First-principles data

(101)-oriented α-cristobalite SiO$_{2}$ with a single-silanol surface concentration of 4.9 × 10¹⁴ cm⁻², C atom (in C12H14O3Y; bonded to 3 C and Y; C-C 1.41 to 1.50 Å, C-Y 2.69 Å) of the adsorbed product of the step O-Y(MeCp)2* + O3 → O-Y(MeCp)(MeCpO3)* (earlier: Y(MeCp)3 binds at O-H and loses MeCp as MeCpH), coverage 0.61 per nm² by PBEsol ΔSCF on r2SCAN+rVV10 geometries (remark: not checked against measurements; the product may have lower forms) => core-level C 1s binding-energy shift (relative to C bonded to 3 C and Y in gaseous Y(MeCp)3) -0.22 eV
bare α-Al$_{2}$O$_{3}$ (0001) substrate, C atom (bonded to H and 2 C; one of 4 alike) of intact adsorbed benzotriazole, coverage 0.73 per nm² by PBEsol ΔSCF on r2SCAN+rVV10 geometries (remark: not checked against measurements; less sure, as electrons probably drifted into a level that the hole pulls down) => core-level C 1s binding-energy shift (relative to C bonded to H and 2 C in gaseous benzotriazole, a mean over 4 such atoms) -0.44 eV
hydroxylated monoclinic HfO2(-111), with 2.3 terminal OH and 2.3 bridging OH per nm², C atom (bonded to 3 H and N; one of 4 alike) of intact adsorbed W(NtBu)2(NMe2)2, coverage 0.57 per nm² by r2SCAN ΔSCF on r2SCAN+rVV10 geometries (remark: not checked against measurements; at best metastable, as a reacted form is lower) => core-level C 1s binding-energy shift (relative to C bonded to 3 H and N in gaseous W(NtBu)2(NMe2)2) -1.01 eV, initial-state part of the C 1s shift (relative to C bonded to 3 H and N in gaseous W(NtBu)2(NMe2)2) 0.12 eV, final-state (screening) part of the C 1s shift (relative to C bonded to 3 H and N in gaseous W(NtBu)2(NMe2)2) -1.13 eV
TiO$_{2}$(101) (anatase, clean surface), C atom (in C2H6N; bonded to 3 H and N; one of 2 alike) of the adsorbed product of the step Hf(NMe2)4 → Hf(NMe2)3* + NMe2*, coverage 0.86 per nm² by HSE06 ΔSCF on r2SCAN+rVV10 geometries (remark: not checked against measurements; the product may have lower forms) => core-level C 1s binding-energy shift (relative to C bonded to 3 H and N in gaseous Hf(NMe2)4, a mean over 8 such atoms) -0.42 eV
bare Cu(111), C atom (in C6H5CoO; bonded to H, 2 C and Co; one of 5 alike) of the adsorbed product of the step CoCp(CO)2 → Co(C5H5)(CO)* + CO*, coverage 1.14 per nm² by RPBE ΔSCF on r2SCAN+rVV10 geometries (remark: not checked against measurements; not fully relaxed in its magnetic state; the product may have lower forms) => core-level C 1s binding-energy shift (relative to C bonded to H, 2 C and Co in gaseous CoCp(CO)2, after adding the adsorbate-free surface's work function) -1.89 eV
hydroxylated m-ZrO$_{2}$($\bar{1}$11) at a bridging OH coverage of 4.5 nm⁻², C atom (bonded to H, C and 2 Co) of intact adsorbed dicobalt hexacarbonyl tert-butylacetylene, coverage 0.75 per nm² by r2SCAN ΔSCF on r2SCAN+rVV10 geometries (remark: not checked against measurements; at best metastable, as a reacted form is lower; less sure, as electrons probably drifted into a level that the hole pulls down) => core-level C 1s binding-energy shift (relative to C bonded to H, C and 2 Co in gaseous CCTBA) -0.86 eV, final-state (screening) part of the C 1s shift (relative to C bonded to H, C and 2 Co in gaseous CCTBA) -0.94 eV
SiO$_{2}$/4H-SiC (polar faces, model 4), C atom (bonded to 1 H at 1.07 Å and 3 Si at 1.82 to 1.85 Å; bonded to the added H; 1.5 Å into the 4H-SiC from the interface at the Si face (0001) of 4H-SiC) at a regular C-C bond with added 2 H (charge 0; 0.6 Å into the 4H-SiC from the interface at the Si face (0001) of 4H-SiC) in a stack by PBEsol ΔSCF on HSE06 geometries (remark: atoms' shifts narrowly missed their lab check; one small model of the interface; the named bond stays whole, and another breaks) => core-level C 1s binding-energy shift (relative to the same atom without the defect) -0.96 eV, initial-state part of the C 1s shift (relative to the same atom without the defect) -1.32 eV, final-state (screening) part of the C 1s shift (relative to the same atom without the defect) 0.36 eV
clean TiN(100) surface, C atom (in C5H5; bonded to H and 2 C; C-C 1.39 to 1.43 Å; one of 2 alike) of reacted NiCp2 (split into C5H5Ni (on N) and C5H5 (on Ti)), coverage 0.86 per nm² by PBEsol ΔSCF on r2SCAN+rVV10 geometries (remark: not checked against measurements; other products may be lower) => core-level C 1s binding-energy shift (relative to C bonded to 4 H in gaseous CH4, after adding the adsorbate-free surface's work function) -4.05 eV
4H-SiC, complex of a Sc atom occupying a Si lattice site and a N atom occupying a C lattice site, 4H polytype, charge 0, on the C site with 4 Si at 1.88 to 1.90 Å and the Si site with 4 C at 1.88 to 1.89 Å, atom: C with 3 Si at 1.83 Å and 1 Sc at 2.10 Å, 2.1 Å from the defect by HSE06 ΔSCF on r2SCAN geometries (remark: such values missed their lab check) => core-level C 1s binding-energy shift (relative to the same site in the perfect crystal) -1.01 eV, core-level C 1s binding-energy shift (relative to the mean over C's sites in the perfect crystal) -1.04 eV
adsorbate-free β-Si$_{3}$N$_{4}$(10$\bar{1}$0), C atom (in C2H3O2; bonded to 3 H and C) of reacted acetic acid (split into C2H3O2 (on Si) and H (on N)), coverage 0.76 per nm² by PBEsol ΔSCF on r2SCAN+rVV10 geometries (remark: not checked against measurements; other products may be lower; less sure, as electrons probably drifted into a level that the hole pulls down) => core-level C 1s binding-energy shift (relative to C bonded to 3 H and C in gaseous AcOH) 0.91 eV
AlN(10$\bar{1}$0) slab with each top Al terminated by a single NH$_{2}$ and each top N by a single H, C atom (in C5H7O2, which has no bond to the surface; bonded to H and 2 C) of reacted acetylacetone (enol) (split into C5H7O2 (with no bond to the surface) and H (on N)), coverage 1.08 per nm² by HSE06 ΔSCF on r2SCAN+rVV10 geometries (remark: not checked against measurements; other products may be lower) => core-level C 1s binding-energy shift (relative to C bonded to H and 2 C in gaseous Hacac) -2.14 eV
Ge(100)-(2×1) with one SH and one H coadsorbed on each dimer in a non-alternating arrangement along the row, C atom (in C2H5Zn; bonded to 3 H and C) of the adsorbed product of the step S-H* + ZnEt2 → S-ZnEt* + C2H6, coverage 0.78 per nm² by HSE06 ΔSCF on r2SCAN+rVV10 geometries (remark: not checked against measurements; the product may have lower forms) => core-level C 1s binding-energy shift (relative to C bonded to 3 H and C in gaseous ZnEt2) -1.04 eV